uncovered W(110) vs. NH2/NH-terminated amorphous Si3N4 (4.3 and 4.3 per nm² respectively), initial uptake of tetrakis(dimethylamido)hafnium after the inhibitor acetic acid (100 Pa; a full layer wherever it stays), precursor partial pressure 10 Pa | transition-state theory on r²SCAN+rVV10 (no better than guessing on published processes) (remark: this method missed its lab check on sticking probabilities; first steps on ideal surfaces, not a film's selectivity; one patch of a glass that a learned potential made; the slab has a lower form; this approach missed its lab check on selectivity; uptake on Si3N4 may be too low; uptake on W(110) is rough) | lg of the substrate-to-substrate uptake rate ratio, W(110) divided by Si3N4, T = 150 °C -16.3 | lg of the substrate-to-substrate uptake rate ratio, W(110) divided by Si3N4, T = 250 °C -13.3 | lg of the substrate-to-substrate uptake rate ratio, W(110) divided by Si3N4, T = 350 °C -11.3